Simulation summary

[DFT-r2SCAN] Ti2NbMo [Cmcm]: mean Bader charge (Ti) = 0.81 e, mean Bader charge (Nb) = -0.46 e, mean Bader charge (Mo) = -1.16 e
[DFT-r2SCAN] KCoZnH6 [P312]: mean Bader charge (K) = 0.84 e, mean Bader charge (Co) = 0.48 e, mean Bader charge (Zn) = 0.92 e, mean Bader charge (H) = -0.37 e
[DFT-r2SCAN] Ta2V3B6 [Cmmm]: mean Bader charge (Ta) = 1.15 e, mean Bader charge (V) = 1.14 e, mean Bader charge (B) = -0.95 e
[r2SCAN+rVV10] C14H12F2N2O3 [P-1]: mean Bader charge (C) = 0.36 e, mean Bader charge (H) = 0.23 e, mean Bader charge (O) = -1.25 e, mean Bader charge (N) = -1.29 e, mean Bader charge (F) = -0.69 e
[DFT-r2SCAN] ZrNi4 [Imma]: mean Bader charge (Zr) = 1.63 e, mean Bader charge (Ni) = -0.41 e
[DFT-r2SCAN] MnPd3Au12 [P4/mmm]: mean Bader charge (Mn) = 1.11 e, mean Bader charge (Pd) = 0.07 e, mean Bader charge (Au) = -0.11 e
[DFT-r2SCAN] LaNi9Si4 [I4/mcm]: mean Bader charge (La) = 1.61 e, mean Bader charge (Ni) = -0.30 e, mean Bader charge (Si) = 0.28 e
[r2SCAN+rVV10] CsCaErBr6 [P312]: mean Bader charge (Cs) = 0.88 e, mean Bader charge (Ca) = 1.56 e, mean Bader charge (Er) = 2.04 e, mean Bader charge (Br) = -0.75 e